Calculations on Co1 Fe1 [Pm-3m] with DFT (PBEsol) yield an enthalpy of formation of 0.0 eV atom⁻¹.

With SCAN, we obtain for ordered Mg₇Al₀.₅Ga₀.₅ [P-6m2] a computed band gap E_g of 0.0 eV.

With r2SCAN meta-GGA, we obtain for ordered Mg₀.₅Zn₀.₅O [R-3m] (+3% uniaxial strain parallel to [11-20]) an energy relative to the unstrained structure of 6.496 meV/atom and a uniaxial tensile stress (negative in compression) of 7.098 GPa.

With EAM (force field), we obtain for Mo1 Ti1 [Pm-3m] a bulk modulus of 178 GPa.

Calculations on Hf1 Nb3 O8 [Immm] (fixed HfTi₃O₈ cell) with r2SCAN meta-GGA yield an average nearest-neighbor distance of 1.962 Å and a mean distance d_avg of the 6 nearest atoms from the Nb site of 1.988 Å.

With DFT-LDA, we obtain for Al3 Cd5 [Amm2] (remark: doubtful: it includes the strain energy of another functional's geometry) an enthalpy of formation of 0.1 eV atom⁻¹.

With rev-vdW-DF2, we obtain for ordered PtS₁.₄Se₀.₆ [P3m1] (10% unlike-species pairs, P3m1 ordering) an enthalpy of formation of -0.4 eV atom⁻¹.

Calculations on Ba2 F2 Fe2 O1 S2 [I4/mmm] with DFT (PBE) (remark: doubtful: the average over energy may be far from the value at the Fermi level itself, and can even change the other way) yield a mean density of states in a window of roughly ±0.2 eV centred on E_F of 0.316 states/eV per atom and a spin polarisation near the Fermi level of -50.78 %.